Computed values

L12 Fe$_3$Pt, Ti$_{Pt}$ center, 1 in every 8 substituted by PBEsol (remark: doubtful) → ΔE$_{sub}$ 0.0 eV
CrAl$_5$ (C2/c, No. 15), Mo$_{Cr}$ center, 1 in every 6 substituted by MS-B86bl (remark: doubtful: it includes the strain energy of another functional's geometry) → ΔE$_{sub}$ -1.1 eV
Ti$_3$GaC (R$\bar{3}$m, No. 166), Ge$_{Ga}$ center, 1 in every 7 substituted by HSE06 → ΔE$_{sub}$ 0.2 eV
Ba2InTaO6 (Fm-3m), Sr substituting for Ba, 1 in 8 by SevenNet-l3i5+D3(BJ) (machine-learned potential) → ΔE$_{sub}$ 0.2 eV
Cd$_3$PCl$_3$ (Pm, No. 6), Li$_{Cd}$ center (site 2 of 3), 1 in every 12 substituted by r2SCAN → ΔE$_{sub}$ -0.4 eV
cubic perovskite cesium cadmium fluoride (Pm$\bar{3}$m, No. 221), Mg$_{Cd}$ center, 1 in every 7 substituted by LDA (remark: doubtful: it includes the strain energy of another functional's geometry) → ΔE$_{sub}$ -4.3 eV
L21 TiCo$_2$Al, Rh$_{Co}$ center, 1 in every 16 substituted by r2SCAN → ΔE$_{sub}$ -1.0 eV
InGa$_5$AlAs$_7$ (Cm, No. 8), S$_{As}$ center (site 7 of 7), 1 in every 21 substituted by r2SCAN (remark: doubtful) → ΔE$_{sub}$ 0.6 eV
Sc$_8$Se$_3$S$_4$ (C2/m, No. 12), N$_{S}$ center (site 3 of 3), 1 in every 8 substituted by GAM (remark: doubtful: it includes the strain energy of another functional's geometry) → ΔE$_{sub}$ 0.7 eV
CaPd$_4$Ge$_2$ (P4$_2$/mnm, No. 136), Ag$_{Pd}$ center, 1 in every 16 substituted by PBEsol → ΔE$_{sub}$ 0.9 eV
ordered BeS$_{0.5}$Se$_{0.5}$ (I$\bar{4}$2d, No. 122), Br$_{S}$ center, 1 in every 8 substituted by PBEsol → ΔE$_{sub}$ 2.6 eV
Rh4NiSi2 (R-3m), Al substituting for Si, 1 in 8 by HSE06 (remark: doubtful: it includes the strain energy of another functional's geometry) → ΔE$_{sub}$ -1.7 eV
MnCo$_2$Sn (Fm$\bar{3}$m, No. 225), Zn$_{Mn}$ center, 1 in every 8 substituted by r2SCAN → ΔE$_{sub}$ 1.1 eV
α-lead dioxide, Fe$_{Pb}$ center, 1 in every 8 substituted by rVV10 (remark: doubtful: it includes the strain energy of another functional's geometry) → ΔE$_{sub}$ -0.4 eV
FeSn2 (Fmmm), Ca substituting for Sn (site 1 of 2), 1 in 24 by SevenNet-0 (machine-learned potential) → ΔE$_{sub}$ -1.3 eV
Pd$_2$In$_3$ (P$\bar{3}$m1, No. 164), Cd$_{In}$ center (6-fold site), 1 in every 18 substituted by PBEsol → ΔE$_{sub}$ 0.2 eV